According to r2SCAN+rVV10, the reaction Si-Si + HCl → Si-Cl + H-Si of one molecule with one Si-Si bond in Si-rich hydrogenated amorphous silicon nitride (a-SiN:H, 13 at.% H, Si52N56H16 supercell) (at one 2.41 Å bond picked as typical, with the attacked Si bonded to 1 H, 2 N and 1 Si, and the leaving Si to 3 N and 1 Si at angles of 107°, 110° and 111° to the bond, in the product) (remark: the glass is a bond-switching model) has a distance d between the Si at the site of attack and the leaving Si of 4.37 Å, a separation between the Si under attack and the incoming molecule's Cl of 1.98 Å, a Cl(molecule)–H(transferred) distance of 4.64 Å and an internuclear distance r from the migrating H to the leaving-group Si of 1.48 Å.